Relaxed structures from a DFT study of Ge on Si's site at the 90° Shockley partial in Si (Fd-3m)

They can include metastable forms and reference structures, such as a clean host or a free molecule. Learned potentials proposed many of the starting structures, and made any amorphous part.

The defect in the dipole's cell (GeSi575, charge -2, net moment 2 μB), relaxed in r2SCAN:
576
Lattice="18.8433 -18.9121 -0.0004 21.0148 18.9121 -0.0003 0 0 15.3992" pbc="T T T"
Si 16.454 -12.99 0.047
Si 23.084 -12.99 0.043
Si 18.669 -12.202 0.038
Si 25.257 -12.156 0.036
Si 11.926 -9.852 0.033
Si 14.164 -9.051 0
Si 9.706 -5.786 0.047
Si 30.715 5.794 0.047
Si 26.256 9.063 0.001
Si 21.788 9.855 -0.001
Si 28.495 9.861 0.033
Si 15.168 12.169 0.035
Si 21.754 12.214 0.04
Si 17.341 13.004 0.044
Si 23.97 13.002 0.049
Si 21.008 -16.15 0.1
Si 16.552 -15.35 0.09
Si 7.477 -6.653 0.052
Si 9.698 -3.37 0.068
Si 31.779 -2.887 0.122
Si 5.068 -2.746 0.108
Si 35.355 2.757 0.105
Si 8.651 2.897 0.127
Si 30.724 3.378 0.066
Si 4.341 3.57 0.1
Si 32.945 6.662 0.051
Si 17.24 15.356 0.098
Si 23.871 15.361 0.092
Si 19.417 16.164 0.1
Si 37.946 -0.39 0.183
Si 2.484 0.404 0.188
Si 35.69 0.403 0.248
Si 4.74 -0.39 0.255
Si 31.336 -0.607 0.511
Si 9.097 0.618 0.529
Si 29.076 -0.619 1.413
Si 11.365 0.624 1.43
Si 15.749 -0.399 1.694
Si 24.657 0.412 1.699
Si 26.367 -5.916 1.845
Si 26.429 -3.576 1.806
Si 13.149 -3.477 1.825
Si 19.893 -3.541 1.828
Si 28.647 -2.895 1.783
Si 15.447 -2.743 1.82
Si 22.126 -2.73 1.818
Si 22.4 -0.381 1.758
Si 18.006 0.395 1.757
Si 18.293 2.743 1.817
Si 24.974 2.756 1.825
Si 11.782 2.907 1.784
Si 27.271 3.495 1.826
Si 13.998 3.592 1.804
Si 20.526 3.554 1.83
Si 14.058 5.932 1.843
Si 15.289 -9.842 1.929
Si 21.944 -9.842 1.917
Si 28.521 -9.796 1.865
Si 17.52 -9.056 1.917
Si 24.14 -9.032 1.907
Si 30.736 -6.785 1.862
Si 17.553 -6.694 1.875
Si 24.16 -6.687 1.866
Si 13.082 -5.856 1.879
Si 19.784 -5.899 1.867
Si 20.637 5.912 1.869
Si 27.337 5.872 1.88
Si 16.265 6.702 1.866
Si 22.868 6.706 1.878
Si 9.689 6.799 1.86
Si 16.284 9.046 1.907
Si 22.901 9.068 1.919
Si 11.905 9.811 1.866
Si 18.48 9.855 1.918
Si 25.132 9.853 1.931
Si 17.693 -16.141 2.022
Si 19.891 -15.349 2.017
Si 13.088 -13.02 1.981
Si 19.786 -12.993 1.969
Si 15.314 -12.212 1.966
Si 21.983 -12.196 1.962
Si 10.812 -9.025 1.959
Si 10.827 -6.621 1.96
Si 32.916 -5.98 1.966
Si 6.32 -5.883 1.982
Si 32.857 -3.649 2.037
Si 6.247 -3.511 2.02
Si 34.986 -2.756 2.033
Si 8.469 -2.646 2.029
Si 31.953 2.655 2.026
Si 5.441 2.77 2.035
Si 34.174 3.519 2.017
Si 7.57 3.662 2.04
Si 7.51 5.993 1.967
Si 29.596 6.632 1.96
Si 29.61 9.035 1.959
Si 18.441 12.21 1.962
Si 25.108 12.223 1.968
Si 20.639 13.006 1.971
Si 20.533 15.362 2.017
Si 22.731 16.154 2.024
Si 1.413 -0.397 2.106
Si 39.019 0.411 2.103
Si 34.62 -0.407 2.196
Si 5.808 0.423 2.204
Si 8.089 -0.308 2.389
Si 32.335 0.317 2.38
Si 12.382 -0.306 3.425
Ge 28.028 0.321 3.432
Si 25.7 -0.4 3.609
Si 14.674 0.402 3.595
Si 29.647 -3.738 3.738
Si 23.189 -3.53 3.747
Si 18.806 -2.75 3.749
Si 25.409 -2.742 3.725
Si 12.027 -2.648 3.742
Si 19.082 -0.4 3.689
Si 21.33 0.414 3.692
Si 15.006 2.746 3.72
Si 28.398 2.699 3.749
Si 17.228 3.538 3.745
Si 10.779 3.756 3.735
Si 18.634 -9.843 3.847
Si 25.224 -9.821 3.837
Si 14.165 -9.049 3.85
Si 20.848 -9.048 3.837
Si 27.422 -9.045 3.792
Si 14.195 -6.67 3.809
Si 20.876 -6.69 3.797
Si 27.422 -6.724 3.775
Si 29.642 -6.044 3.775
Si 16.447 -5.903 3.795
Si 23.089 -5.885 3.787
Si 16.549 -3.542 3.751
Si 21.613 2.763 3.751
Si 23.871 3.555 3.754
Si 17.331 5.894 3.786
Si 23.974 5.916 3.798
Si 10.783 6.062 3.773
Si 13.003 6.739 3.773
Si 19.544 6.701 3.798
Si 26.226 6.682 3.812
Si 13.003 9.06 3.793
Si 19.574 9.059 3.838
Si 15.201 9.835 3.837
Si 21.789 9.855 3.849
Si 21.008 -16.15 3.95
Si 16.552 -15.35 3.939
Si 16.454 -12.99 3.896
Si 23.084 -12.99 3.893
Si 18.669 -12.203 3.888
Si 25.257 -12.155 3.885
Si 11.928 -9.849 3.883
Si 7.477 -6.654 3.902
Si 9.706 -5.786 3.897
Si 9.698 -3.37 3.918
Si 30.73 3.389 3.917
Si 4.341 3.57 3.95
Si 30.719 5.801 3.897
Si 32.948 6.666 3.901
Si 26.257 9.061 3.852
Si 28.495 9.86 3.883
Si 15.168 12.169 3.886
Si 21.755 12.215 3.89
Si 17.341 13.004 3.894
Si 23.97 13.002 3.899
Si 17.24 15.356 3.949
Si 23.871 15.361 3.942
Si 19.417 16.164 3.95
Si 31.777 -2.883 3.975
Si 5.068 -2.746 3.957
Si 37.947 -0.39 4.032
Si 2.484 0.404 4.038
Si 35.355 2.758 3.954
Si 8.651 2.897 3.977
Si 4.74 -0.39 4.105
Si 35.692 0.403 4.096
Si 31.332 -0.605 4.374
Si 9.097 0.618 4.379
Si 29.079 -0.616 5.321
Si 11.365 0.623 5.28
Si 15.749 -0.399 5.544
Si 28.645 -2.895 5.642
Si 22.401 -0.38 5.614
Si 18.007 0.395 5.607
Si 24.656 0.412 5.56
Si 11.782 2.907 5.634
Si 28.52 -9.796 5.715
Si 30.735 -6.783 5.712
Si 17.554 -6.693 5.725
Si 24.159 -6.689 5.717
Si 13.082 -5.856 5.729
Si 19.785 -5.899 5.717
Si 26.366 -5.918 5.696
Si 26.427 -3.578 5.658
Si 13.15 -3.477 5.675
Si 19.893 -3.54 5.679
Si 15.446 -2.743 5.67
Si 22.126 -2.73 5.669
Si 18.294 2.743 5.667
Si 24.972 2.756 5.674
Si 27.27 3.495 5.684
Si 13.998 3.592 5.653
Si 20.526 3.554 5.68
Si 14.058 5.931 5.693
Si 20.637 5.912 5.718
Si 27.337 5.872 5.736
Si 16.265 6.701 5.716
Si 22.868 6.706 5.728
Si 9.689 6.799 5.71
Si 11.905 9.812 5.716
Si 13.089 -13.019 5.831
Si 19.786 -12.993 5.819
Si 15.315 -12.211 5.816
Si 21.983 -12.197 5.812
Si 15.29 -9.841 5.779
Si 21.944 -9.842 5.767
Si 17.521 -9.056 5.767
Si 10.812 -9.025 5.809
Si 24.14 -9.033 5.757
Si 10.827 -6.621 5.81
Si 32.916 -5.979 5.816
Si 6.321 -5.883 5.832
Si 7.51 5.994 5.817
Si 29.595 6.632 5.811
Si 16.284 9.046 5.757
Si 29.609 9.035 5.81
Si 22.902 9.068 5.769
Si 18.48 9.855 5.768
Si 25.132 9.852 5.781
Si 18.441 12.21 5.812
Si 25.109 12.223 5.818
Si 20.639 13.006 5.821
Si 17.693 -16.141 5.872
Si 19.891 -15.349 5.867
Si 32.856 -3.648 5.888
Si 6.248 -3.511 5.87
Si 34.986 -2.755 5.883
Si 8.469 -2.646 5.879
Si 31.957 2.658 5.877
Si 5.441 2.77 5.885
Si 34.177 3.521 5.867
Si 7.57 3.662 5.889
Si 20.534 15.362 5.867
Si 22.732 16.154 5.874
Si 1.413 -0.397 5.956
Si 34.626 -0.405 6.046
Si 39.019 0.411 5.953
Si 5.808 0.423 6.054
Si 8.089 -0.308 6.238
Si 32.346 0.321 6.231
Si 12.383 -0.306 7.275
Si 28.037 0.316 7.291
Si 14.674 0.403 7.445
Si 19.08 -0.401 7.54
Si 25.743 -0.387 7.456
Si 21.327 0.414 7.544
Si 27.421 -9.046 7.642
Si 20.879 -6.688 7.646
Si 27.421 -6.725 7.625
Si 29.642 -6.049 7.627
Si 16.446 -5.904 7.645
Si 23.093 -5.881 7.637
Si 29.647 -3.745 7.591
Si 16.548 -3.543 7.601
Si 23.195 -3.524 7.597
Si 18.805 -2.75 7.6
Si 25.417 -2.732 7.575
Si 12.027 -2.648 7.592
Si 15.006 2.746 7.57
Si 28.393 2.658 7.597
Si 21.613 2.763 7.601
Si 17.228 3.538 7.595
Si 23.871 3.554 7.605
Si 10.779 3.756 7.585
Si 17.331 5.894 7.636
Si 23.974 5.916 7.649
Si 10.783 6.062 7.623
Si 13.003 6.739 7.622
Si 19.544 6.701 7.648
Si 13.003 9.06 7.642
Si 16.454 -12.99 7.746
Si 23.084 -12.99 7.743
Si 18.67 -12.202 7.738
Si 25.256 -12.156 7.735
Si 11.926 -9.852 7.733
Si 18.635 -9.842 7.697
Si 25.224 -9.822 7.687
Si 14.164 -9.051 7.7
Si 20.849 -9.046 7.687
Si 14.194 -6.671 7.659
Si 9.706 -5.786 7.747
Si 30.716 5.794 7.747
Si 26.225 6.685 7.664
Si 19.574 9.059 7.688
Si 26.257 9.063 7.703
Si 15.201 9.835 7.686
Si 21.789 9.855 7.699
Si 28.495 9.861 7.734
Si 15.168 12.169 7.735
Si 21.755 12.214 7.74
Si 17.341 13.004 7.743
Si 23.97 13.002 7.748
Si 21.008 -16.15 7.8
Si 16.553 -15.349 7.789
Si 7.477 -6.653 7.752
Si 9.699 -3.37 7.768
Si 31.774 -2.881 7.824
Si 5.068 -2.746 7.807
Si 35.357 2.758 7.805
Si 8.651 2.897 7.827
Si 30.724 3.378 7.766
Si 4.341 3.57 7.799
Si 32.945 6.662 7.75
Si 17.24 15.356 7.798
Si 23.871 15.361 7.791
Si 19.417 16.164 7.8
Si 37.949 -0.39 7.883
Si 2.484 0.404 7.888
Si 35.694 0.404 7.948
Si 4.74 -0.39 7.955
Si 31.324 -0.601 8.214
Si 9.097 0.618 8.228
Si 29.06 -0.602 9.149
Si 11.365 0.624 9.13
Si 15.748 -0.399 9.394
Si 24.666 0.411 9.403
Si 26.366 -5.917 9.545
Si 26.428 -3.577 9.507
Si 13.149 -3.477 9.524
Si 19.894 -3.54 9.528
Si 28.644 -2.888 9.488
Si 15.446 -2.743 9.52
Si 22.127 -2.73 9.518
Si 22.407 -0.381 9.461
Si 18.005 0.395 9.458
Si 18.293 2.743 9.517
Si 24.973 2.755 9.523
Si 11.782 2.907 9.484
Si 27.271 3.486 9.529
Si 13.998 3.592 9.503
Si 20.527 3.554 9.529
Si 14.059 5.931 9.543
Si 15.29 -9.842 9.629
Si 21.944 -9.842 9.617
Si 28.521 -9.796 9.565
Si 17.52 -9.056 9.617
Si 24.14 -9.032 9.607
Si 30.736 -6.786 9.563
Si 17.554 -6.694 9.575
Si 24.16 -6.688 9.566
Si 13.082 -5.856 9.579
Si 19.785 -5.899 9.567
Si 20.637 5.912 9.569
Si 27.338 5.865 9.582
Si 16.265 6.701 9.565
Si 22.867 6.705 9.578
Si 9.689 6.799 9.56
Si 16.284 9.046 9.606
Si 22.901 9.068 9.619
Si 11.905 9.809 9.566
Si 18.48 9.855 9.617
Si 25.132 9.853 9.632
Si 17.694 -16.141 9.722
Si 19.892 -15.349 9.717
Si 13.088 -13.02 9.681
Si 19.786 -12.993 9.669
Si 15.314 -12.212 9.666
Si 21.983 -12.196 9.661
Si 10.812 -9.026 9.659
Si 10.826 -6.622 9.66
Si 32.915 -5.978 9.665
Si 6.32 -5.883 9.682
Si 32.855 -3.646 9.736
Si 6.248 -3.511 9.72
Si 34.986 -2.756 9.733
Si 8.469 -2.646 9.729
Si 31.954 2.655 9.726
Si 5.44 2.77 9.735
Si 34.175 3.52 9.717
Si 7.57 3.662 9.739
Si 7.51 5.993 9.667
Si 29.595 6.629 9.66
Si 29.609 9.033 9.659
Si 18.441 12.21 9.662
Si 25.108 12.223 9.668
Si 20.639 13.006 9.67
Si 20.534 15.362 9.717
Si 22.732 16.154 9.724
Si 1.413 -0.397 9.806
Si 39.019 0.411 9.803
Si 34.622 -0.407 9.893
Si 5.808 0.423 9.904
Si 8.089 -0.308 10.088
Si 32.339 0.317 10.075
Si 12.381 -0.307 11.125
Si 28.033 0.317 11.136
Si 25.74 -0.388 11.307
Si 14.673 0.403 11.294
Si 29.646 -3.74 11.437
Si 23.195 -3.524 11.447
Si 18.806 -2.75 11.449
Si 25.417 -2.732 11.425
Si 12.027 -2.648 11.441
Si 19.083 -0.4 11.389
Si 21.331 0.414 11.391
Si 15.006 2.746 11.42
Si 28.392 2.658 11.447
Si 17.228 3.538 11.445
Si 10.779 3.756 11.434
Si 18.634 -9.842 11.547
Si 25.224 -9.821 11.536
Si 14.164 -9.051 11.549
Si 20.849 -9.046 11.537
Si 27.421 -9.045 11.492
Si 14.194 -6.671 11.508
Si 20.879 -6.688 11.496
Si 27.422 -6.725 11.474
Si 29.641 -6.047 11.475
Si 16.447 -5.904 11.495
Si 23.092 -5.881 11.487
Si 16.548 -3.542 11.45
Si 21.613 2.763 11.451
Si 23.871 3.554 11.454
Si 17.331 5.894 11.486
Si 23.974 5.915 11.498
Si 10.783 6.061 11.473
Si 13.003 6.737 11.472
Si 19.544 6.701 11.497
Si 26.226 6.68 11.512
Si 13.004 9.058 11.492
Si 19.574 9.06 11.538
Si 15.201 9.834 11.536
Si 21.788 9.855 11.548
Si 21.009 -16.15 11.65
Si 16.552 -15.349 11.639
Si 16.454 -12.99 11.596
Si 23.084 -12.99 11.593
Si 18.669 -12.202 11.588
Si 25.257 -12.156 11.585
Si 11.926 -9.852 11.583
Si 7.477 -6.654 11.601
Si 9.706 -5.787 11.597
Si 9.698 -3.371 11.617
Si 30.723 3.377 11.615
Si 4.342 3.57 11.649
Si 30.715 5.793 11.597
Si 32.945 6.662 11.6
Si 26.257 9.06 11.552
Si 28.495 9.86 11.583
Si 15.168 12.168 11.584
Si 21.754 12.215 11.59
Si 17.341 13.003 11.593
Si 23.97 13.003 11.598
Si 17.241 15.356 11.647
Si 23.871 15.362 11.641
Si 19.418 16.164 11.649
Si 31.774 -2.881 11.673
Si 5.068 -2.746 11.657
Si 37.947 -0.39 11.732
Si 2.484 0.404 11.738
Si 35.356 2.758 11.654
Si 8.651 2.897 11.677
Si 4.74 -0.39 11.805
Si 35.691 0.403 11.796
Si 31.324 -0.601 12.063
Si 9.096 0.618 12.079
Si 29.058 -0.605 12.989
Si 11.365 0.623 12.98
Si 15.748 -0.399 13.243
Si 28.644 -2.89 13.337
Si 22.406 -0.379 13.311
Si 18.005 0.395 13.305
Si 24.664 0.411 13.254
Si 11.782 2.907 13.334
Si 28.521 -9.796 13.415
Si 30.737 -6.786 13.409
Si 17.554 -6.693 13.425
Si 24.16 -6.688 13.416
Si 13.082 -5.856 13.429
Si 19.785 -5.898 13.416
Si 26.366 -5.917 13.395
Si 26.428 -3.578 13.357
Si 13.149 -3.477 13.374
Si 19.894 -3.54 13.378
Si 15.446 -2.743 13.369
Si 22.127 -2.729 13.368
Si 18.294 2.743 13.366
Si 24.972 2.755 13.374
Si 27.271 3.486 13.379
Si 13.998 3.592 13.353
Si 20.526 3.554 13.379
Si 14.059 5.931 13.393
Si 20.636 5.912 13.418
Si 27.338 5.866 13.432
Si 16.265 6.701 13.415
Si 22.868 6.705 13.428
Si 9.689 6.799 13.41
Si 11.905 9.809 13.414
Si 13.088 -13.02 13.531
Si 19.786 -12.993 13.519
Si 15.314 -12.212 13.516
Si 21.983 -12.196 13.511
Si 15.29 -9.841 13.479
Si 21.944 -9.842 13.467
Si 17.521 -9.056 13.467
Si 10.812 -9.026 13.509
Si 24.14 -9.033 13.456
Si 10.826 -6.622 13.51
Si 32.916 -5.98 13.514
Si 6.32 -5.883 13.532
Si 7.51 5.993 13.517
Si 29.594 6.629 13.51
Si 16.284 9.046 13.456
Si 29.609 9.033 13.509
Si 22.901 9.068 13.468
Si 18.48 9.855 13.468
Si 25.132 9.853 13.48
Si 18.441 12.21 13.512
Si 25.108 12.223 13.517
Si 20.639 13.006 13.52
Si 17.693 -16.141 13.572
Si 19.891 -15.349 13.566
Si 32.857 -3.649 13.584
Si 6.247 -3.511 13.569
Si 34.987 -2.756 13.582
Si 8.469 -2.646 13.579
Si 31.955 2.656 13.575
Si 5.441 2.77 13.585
Si 34.175 3.52 13.567
Si 7.57 3.662 13.589
Si 20.533 15.362 13.567
Si 22.731 16.154 13.574
Si 1.412 -0.397 13.656
Si 34.623 -0.407 13.743
Si 39.018 0.411 13.653
Si 5.808 0.423 13.754
Si 8.088 -0.308 13.938
Si 32.341 0.318 13.923
Si 12.382 -0.306 14.974
Si 28.035 0.317 14.978
Si 14.674 0.403 15.144
Si 19.079 -0.401 15.237
Si 25.742 -0.387 15.156
Si 21.326 0.414 15.239
Si 27.421 -9.046 15.342
Si 20.879 -6.688 15.346
Si 27.422 -6.725 15.324
Si 29.643 -6.05 15.323
Si 16.446 -5.904 15.345
Si 23.092 -5.881 15.336
Si 29.65 -3.746 15.284
Si 16.548 -3.543 15.3
Si 23.195 -3.524 15.296
Si 18.805 -2.75 15.298
Si 25.417 -2.732 15.273
Si 12.027 -2.648 15.291
Si 15.006 2.746 15.27
Si 28.393 2.658 15.297
Si 21.613 2.763 15.301
Si 17.228 3.538 15.294
Si 23.871 3.554 15.305
Si 10.779 3.756 15.284
Si 17.331 5.894 15.335
Si 23.974 5.916 15.348
Si 10.783 6.062 15.323
Si 13.003 6.738 15.322
Si 19.544 6.701 15.347
Si 13.003 9.059 15.342
Si 18.635 -9.842 15.396
Si 25.224 -9.821 15.386
Si 20.849 -9.046 15.387
Si 14.194 -6.671 15.358
Si 26.225 6.685 15.359
Si 19.574 9.059 15.388
Si 15.201 9.835 15.386
